Simulation summary

CaAu$_4$Al$_8$Si (space group P4mm)
functional: r2SCAN+SOC
density of states within about 0.4 eV of the Fermi energy: 0.250 states/eV per atom

Li$_2$RhGa (space group F$\bar{4}$3m), neutral rhodium vacancy, 32-atom cell
functional: vdW-DF
density of states within about 0.4 eV of the Fermi energy: 0.344 states/eV per atom

Hf$_2$CoAu (space group P2$_1$/m)
functional: DFT (PBEsol)
density of states within about 0.4 eV of the Fermi energy: 0.612 states/eV per atom

AuSn4Sb5 (space group Fmmm)
functional: DFT (PBEsol)
density of states within about 0.4 eV of the Fermi energy: 0.526 states/eV per atom

CrSnO$_2$ (space group P6$_3$/mmc), bismuth substituting for tin, 1 in 8
functional: hybrid DFT (HSE06)
density of states within about 0.4 eV of the Fermi energy: 0.097 states/eV per atom
electron spin polarization in an energy window around E$_F$: -1.19 %
net μ$_{spin}$ per cell: 23.73 μ_B
largest single-site spin moment (m$_{max}$): 2.673 μ_B

TiIrCo$_4$ (space group F$\bar{4}$3m), rhodium substituting for cobalt, 1 in 16
functional: DFT (r2SCAN)
remark: doubtful
density of states within about 0.4 eV of the Fermi energy: 0.949 states/eV per atom
electron spin polarization in an energy window around E$_F$: -50.33 %
net μ$_{spin}$ per cell: 27 μ_B
largest single-site spin moment (m$_{max}$): 1.919 μ_B

9R-barium ruthenium trioxide, sodium substituting for barium (site 2 of 2), 1 in 6
functional: DFT (r2SCAN)
density of states within about 0.4 eV of the Fermi energy: 0.587 states/eV per atom

SrIrO$_4$ (space group C2/c)
functional: DFT-LDA
density of states within about 0.4 eV of the Fermi energy: 0.747 states/eV per atom

AuSn$_3$Sb$_2$ (space group I4/mmm), indium substituting for tin (next to 4 Au and 2 Sb), 1 in 15
functional: DFT (r2SCAN)
density of states within about 0.4 eV of the Fermi energy: 0.439 states/eV per atom

TiCuAl$_4$ (space group I4/mmm), silver substituting for copper, 1 in 4
functional: DFT (r2SCAN)
density of states within about 0.4 eV of the Fermi energy: 0.739 states/eV per atom

Ti$_2$CSi MAX phase, gallium substituting for silicon, 1 in 8
functional: DFT (PBEsol)
density of states within about 0.4 eV of the Fermi energy: 0.365 states/eV per atom

MoN (space group P3m1), Ge substituting for Mo, 1 in 18
functional: DFT (PBEsol)
density of states within about 0.4 eV of the Fermi energy: 0.507 states/eV per atom

AuAg$_5$ (space group P$\bar{6}$2m)
functional: SOGGA
density of states within about 0.4 eV of the Fermi energy: 0.284 states/eV per atom

La$_5$Sn$_3$Br (space group P6$_3$/mcm)
functional: mBEEF
density of states within about 0.4 eV of the Fermi energy: 0.790 states/eV per atom

In$_6$AsSb$_5$ (space group P4mm)
functional: DFT (r2SCAN)
density of states within about 0.4 eV of the Fermi energy: 0.386 states/eV per atom

Ag$_5$Al$_7$ (space group Pm), neutral aluminum vacancy (site 1 of 5), 24-atom cell
functional: DFT-LDA
density of states within about 0.4 eV of the Fermi energy: 0.321 states/eV per atom

Cu$_{11}$Al (space group P$\bar{6}$2m)
functional: r2SCAN+SOC
remark: doubtful
density of states within about 0.4 eV of the Fermi energy: 0.268 states/eV per atom

TaSi$_2$C$_3$ (space group Cm), neutral tantalum vacancy (site 1 of 2), 36-atom cell
functional: HISS+SOC
density of states within about 0.4 eV of the Fermi energy: 0.116 states/eV per atom

Hf$_4$ZrRh (space group P4/mmm), yttrium substituting for hafnium (12-fold site), 25% Y
functional: hybrid DFT (HSE06)
density of states within about 0.4 eV of the Fermi energy: 0.974 states/eV per atom

ZrAuGaSn (space group Pmmm), thallium substituting for gallium, 1 in 8
functional: r2SCAN-L
density of states within about 0.4 eV of the Fermi energy: 0.437 states/eV per atom

Hf$_4$AlC$_2$Sb (space group P$\bar{6}$m2)
functional: DFT (PBEsol)
density of states within about 0.4 eV of the Fermi energy: 0.368 states/eV per atom

Mg$_{14}$CuAl (space group P$\bar{6}$m2), neutral aluminum self-interstitial, 48-atom cell
functional: HISS
density of states within about 0.4 eV of the Fermi energy: 0.313 states/eV per atom

Zr$_3$InN (space group Cmcm), neutral zirconium vacancy (15-fold site), 30-atom cell
functional: hybrid DFT (HSE06)
density of states within about 0.4 eV of the Fermi energy: 0.472 states/eV per atom

Ti4Mn3Ir (space group Pmmm)
functional: DFT (r2SCAN)
remark: doubtful
density of states within about 0.4 eV of the Fermi energy: 0.640 states/eV per atom
electron spin polarization in an energy window around E$_F$: -68.23 %
modulus of rigidity (Hill average): 79.41 GPa
Hill Young's modulus E$_H$: 202.2 GPa
largest single-site spin moment (m$_{max}$): 1.514 μ_B
ν$_H$: 0.273